## BaZnAsF (P4/nmm)
r2SCANh results
magnetic moment: 0.00 μ_B/atom

## Ba16Te7SeO40 (P-1)
r2SCANh results
magnetic moment: 0.00 μ_B/atom

## CaRhBi2 (P4/nmm)
r2SCAN+rVV10 results
remark: the magnetic order is undecided
magnetic moment: 0.09 μ_B/atom

## Na2Y2B2TeO10 (P21/c)
r2SCAN+rVV10 results
magnetic moment: 0.00 μ_B/atom

## CrFeAs4 (P2/m)
DFT-r2SCAN results
magnetic moment: 0.00 μ_B/atom

## Co14Pd (P42/mnm)
DFT-r2SCAN results
magnetic moment: 1.77 μ_B/atom

## Cu7AgP16 (P1)
DFT-r2SCAN results
magnetic moment: 0.00 μ_B/atom

## BaSr2V2O8 (R-3m)
DFT-r2SCAN results
magnetic moment: 0.00 μ_B/atom

## Ce4OsGa (C2/c)
r2SCAN+rVV10 results
remark: the magnetic order is undecided
magnetic moment: 0.26 μ_B/atom

## Y7Cu2Te2 (Imm2)
DFT-HSE06 results
remark: the magnetic order is undecided
magnetic moment: 0.00 μ_B/atom

## MgTiMo(PO4)3 (R3c)
r2SCAN+U results
remark: the magnetic order is undecided
magnetic moment: 0.17 μ_B/atom

## Na2Pt3Ga (R-3m)
DFT-r2SCAN results
magnetic moment: 0.00 μ_B/atom